GW (G0W0 from PBEsol) predicts that Mg₂CdZnTe₄ (#8) has a calculated band-gap energy of 2.32 eV.
PET-OMAD-S (machine-learned potential) gives HfNb₄ (#12) a Voigt–Reuss–Hill shear modulus of 21.41 GPa, a Hill-averaged Young's modulus of 60.95 GPa, a Hill-averaged Poisson ratio of 0.423, a polycrystalline longitudinal elastic wave velocity vl of 4.009 km s⁻¹, an isotropic aggregate VS of 1.461 km s⁻¹ and a Debye temperature from elastic wave velocities of 187.7 K.